DD-r2SCANH with spin-orbit coupling gives BaMg2P2 [P-3m1] a smallest vertical gap relative to the band gap E$_{g}$, both from DD-r2SCANH of 0.66 eV.